hydroxylated monoclinic ZrO₂(001) with 7.5 bridging OH/nm², reaction O-H* + O-Hf(C5H5)(NMe2)2* → (O)2Hf(C5H5)(NMe2)* + HNMe2 (later ligand exchange; following O-H* + HfCp(NMe2)3 → O-Hf(C5H5)(NMe2)2* + HNMe2; the grafted Hf is bonded to two O and one OH of the surface), 1.07 nm² cell; transition-state theory on ωB97M-V//r²SCAN+rVV10 (remark: r2SCAN+rVV10 missed its lab check on barriers; the products lie above the transition state); log10 of the rate coefficient for crossing the barrier, in s⁻¹, at 100 °C: 7.0; log10 of the rate coefficient for crossing the barrier, in s⁻¹, at 200 °C: 8.2; log10 of the rate coefficient for crossing the barrier, in s⁻¹, at 300 °C: 9.0; log10 of the rate coefficient for crossing the barrier, in s⁻¹, at 400 °C: 9.5
an isolated pair of neutral Ar and Pd atoms, lowest electronic state found, spin-unrestricted; scalar-relativistic r²SCAN; number of excess majority-spin electrons at a distance of 0.25 Å: 2; number of excess majority-spin electrons at a distance of 0.3 Å: 2; number of excess majority-spin electrons at a distance of 0.35 Å: 2; number of excess majority-spin electrons at a distance of 0.4 Å: 0.00; number of excess majority-spin electrons at a distance of 0.45 Å: 0.00; number of excess majority-spin electrons at a distance of 0.5 Å: 0.00
zinc-blende SiGe [F4̄3m], Cd on the Si site (Cd_Si), an ordered alloy, net spin 1 μB at charge -1 and 0 μB at charge -2; HSE06 (remark: such barriers missed their lab check, and real ones can be far lower); electron capture barrier from Marcus theory (initial charge state -1): 0.37 eV; Marcus barrier for valence-band hole capture by the -2 charge state: 0.40 eV
β-MgPd₃, averaged over orientations, single crystal with fully diffuse surfaces; RPBE + a Boltzmann size-effect model (remark: not checked against measurements; its bulk resistivity comes from a calculation that missed its lab check); ρ(295 K) of a square wire, w = h = 5 nm: 29.1 μΩ cm; ρ(295 K) of a square wire, w = h = 10 nm: 19.6 μΩ cm; ρ(295 K) of a square wire, w = h = 20 nm: 14.5 μΩ cm; ρ(295 K) of a square wire, w = h = 50 nm: 11.3 μΩ cm
clean W(110), reaction [O]* + MoCl5 → Cl* + [O]MoCl4 at a full inhibitor layer of butanoic acid (bound by nPrCOOH → C4H7O* + O* + ½ H2; 4.0 per nm²), 1.48 nm² cell, gas at 10 Pa; transition-state theory on rev-vdW-DF2//r²SCAN+rVV10 (remark: not checked against measurements; an unconfirmed saddle; with estimated vibrations); Arrhenius activation energy Ea with the adsorbed state as initial state, T = 400 °C: 0.17 eV; log10(k/s⁻¹) from the adsorbed state at 400 °C: 12.0; log10 of the reaction probability per impingement at T = 400 °C: -5.2
amorphous Ga2O3, Ga atom (bonded to 5 O; to 4 O without the defect; 3.63 Å from the defect) at an O vacancy (charge +2; the missing O was bonded to 3 Ga; nearest metals Ga at 2.4 Å, Ga at 2.5 Å, Ga at 2.6 Å, Ga at 3.5 Å and Ga at 3.5 Å); r2SCAN (remark: not checked against measurements; a learned potential made the glass; includes a lasting rearrangement of the glass; without the cell's charged background, about 0.2 eV higher per unit of positive charge; with the core hole its sign may differ); initial-state contribution to the Ga 1s binding energy shift from the average over Ga atoms in the defect-free film: 0.19 eV; defect-induced initial-state shift in the Ga 1s binding energy of the same atom: 0.00 eV
CHCHCH* → C₂H₂* + CH* on Si-terminated CoSi₂(111); optB88-vdW//rev-vdW-DF2 (remark: not checked against measurements); reaction energy with each species adsorbed separately: 0.77 eV
polar orthorhombic (Pca21) HfO2, (011) film at -2% biaxial strain, uniform polarization reversal through the tetragonal structure; r²SCAN+rVV10; average anion displacement relative to the cations: 0.594 Å; average dynamical charge per anion along the switching path: -1.97 e
a 3-atom Rh cluster on α-cristobalite SiO2(101) with 4.9 Cl per nm², unreacted with the surface; r²SCAN+rVV10 (remark: this method missed its lab check; rests on an intact structure that is metastable against reacting with the surface; the flat form may be barely stable, or a saddle; the heaped form may be barely stable, or a saddle); energy of the heaped or upright form less the flat-lying form: -0.02 eV
β-Si3N4(0001) with 6.0 OH and 6.0 NH per nm², ordered monolayer of the aminosilane C22H49NSi (O-H* + R-SiMe2(NMe2) → O-SiMe2R* + HNMe2, R = octadecyl), 2 molecules per nm², 1 per cell; rev-vdW-DF2; no. of gauche bonds in tails: 0 per cell; average number of bonds to the surface: 1 per molecule; Si(molecule)–O(surface) bond length: 1.68 Å
amorphous-phase Na₂Si₂O₅, reaction Si-O + H2O → Si-OH + H-O of one molecule with one Si-O bond, at one 1.67 Å bond picked for a low product, with the attacked Si bonded to 4 O, and the leaving O to 2 Si and 1 Na at angles of 92° and 150° to the bond; r²SCAN on r²SCAN+rVV10 geometries (remark: not checked against measurements; a learned potential made the glass; other bonds change too; the search is unsure in glasses with a metal); pre-reactive complex energy relative to the separated reactants (free molecule and empty glass): 0.01 eV
gaseous Ni(NH2)2, name: diamidonickel; B2GP-PLYP-D3(BJ)//ωB97X-D3(BJ) (remark: the singlet is spin-contaminated, so the true gap may differ much); singlet–triplet splitting ΔEST (singlet minus triplet, no ZPE): 0.43 eV